Simulation summary

Task: estimate the r2SCAN+rVV10 result for ZrBi4 (space group I-42m).
Answer: ε_2^inter(3 eV) 17 and ε_2^inter(5 eV) 8.1

Measurements on VO2 (α) find a formation enthalpy of -713.7 kJ/mol (298 K).
Q: What does r2SCAN+U give for vanadium dioxide (space group P21/c)?
A: The formation energy is -2.44 eV per atom.